{"formula": "ordered W₀.₅Mo₀.₅SSe", "sg": "No. 8", "case": "+0.75% equibiaxial strain in (100)", "xc": "r²SCAN+rVV10", "m_h* (harmonic average over directions) [m_e]": 0.741}
{"formula": "ordered YGaAl₀.₅In₀.₅N₃", "sg": "No. 1", "case": "+1.6% equibiaxial strain in (001)", "xc": "DFT-PBE", "m_h* (harmonic average over directions) [m_e]": 1.565, "E(ε) − E(0) [meV per atom]": 5.477, "half-trace of the in-plane stress tensor (compression negative) [GPa]": 3.843}
{"formula": "TiWO₅", "sg": "No. 26", "case": "+2.25% shear, axes [001] and [010]", "xc": "DFT-PBE", "remark": "doubtful: the cell may not be fully relaxed", "m_h* (harmonic average over directions) [m_e]": 1.738}
{"formula": "ordered In₀.₂₅Ga₀.₆₂₅Al₀.₁₂₅N", "sg": "No. 8", "case": "+1.5% equibiaxial strain in (100)", "xc": "DFT-PBEsol", "m_h* (harmonic average over directions) [m_e]": 0.426, "E(ε) − E(0) [meV per atom]": 5.896, "half-trace of the in-plane stress tensor (compression negative) [GPa]": 5.191}
{"formula": "strontium lanthanum gallate (SrLaGaO₄)", "sg": "No. 107", "xc": "DFT-PBEsol", "m_h* (harmonic average over directions) [m_e]": 2.261}
{"formula": "B3 silver bromide", "case": "(001) plane strained biaxially by +1.5%, remaining dimensions unchanged", "expt.": "unstrained AgBr (Fm-3m): hole mass = 0.79 m_e (single crystal, polaron mass; one of two values from band anisotropy, cyclotron resonance)", "xc": "DFT-PBE", "m_h* (harmonic average over directions) [m_e]": 0.607, "E(ε) − E(0) [meV per atom]": 2.307, "half-trace of the in-plane stress tensor (compression negative) [GPa]": 0.802}
{"formula": "ordered Hf₀.₅Zr₀.₅S₂", "case": "nanosheet, isotropic in-plane strain of +3%", "xc": "DFT-PBEsol", "m_h* (harmonic average over directions) [m_e]": 0.255, "E(ε) − E(0) [meV per atom]": 18.70, "avg. in-plane σ_2D (tension > 0) [N/m]": 2.556}
{"formula": "ordered In₀.₅AlGa₀.₅Se₃", "case": "nanosheet, isotropic in-plane strain of +3.6%", "xc": "DFT-PBE", "m_h* (harmonic average over directions) [m_e]": 0.618, "E(ε) − E(0) [meV per atom]": 19.57, "avg. in-plane σ_2D (tension > 0) [N/m]": 2.948}
{"formula": "ordered Hf₀.₅Zr₀.₅SiO₄", "sg": "No. 119", "case": "-2.4% [100] uniaxial strain", "xc": "DFT-PBE", "m_h* (harmonic average over directions) [m_e]": 2.181, "E(ε) − E(0) [meV per atom]": 7.603, "tension-positive uniaxial stress [GPa]": -9.006}
{"formula": "ordered Cs₀.₅K₀.₅GeBr₃", "sg": "No. 6", "case": "-3% [100] uniaxial strain", "xc": "DFT (r2SCAN)", "remark": "doubtful", "m_h* (harmonic average over directions) [m_e]": 1.980}
{"formula": "cesium sodium yttrium chloride (Cs₂NaYCl₆)", "sg": "No. 225", "xc": "DFT-PBEsol", "remark": "doubtful", "m_h* (harmonic average over directions) [m_e]": 1.736}
{"formula": "GeZrO₄", "sg": "No. 115", "xc": "DFT (r2SCAN)", "remark": "doubtful", "m_h* (harmonic average over directions) [m_e]": 1.517}
{"formula": "Zn₅Hg₂SeTe₆", "sg": "No. 44", "xc": "DFT-PBE", "remark": "doubtful: the gap is so narrow that the bands may be inverted", "m_h* (harmonic average over directions) [m_e]": 0.368}
{"formula": "Ga₃YN₄", "sg": "No. 8", "xc": "DFT-PBEsol", "m_h* (harmonic average over directions) [m_e]": 1.688}
{"formula": "ordered SnS₀.₅Se₁.₅", "sg": "No. 12", "case": "(100) plane strained biaxially by +2%, remaining dimensions unchanged", "xc": "PBE+D3(BJ)", "remark": "doubtful", "m_h* (harmonic average over directions) [m_e]": 0.553}
{"formula": "ordered Ga₀.₇₅Al₀.₂₅P", "sg": "No. 8", "case": "-1% equibiaxial strain in (010)", "xc": "MS2", "m_h* (harmonic average over directions) [m_e]": 0.290}